Computed values

OFR2 run on ordered Rb1.5Na1.5As (R-3m) (remark: doubtful) finished: hole eff. mass (directional harmonic avg.) = 1.884 m_e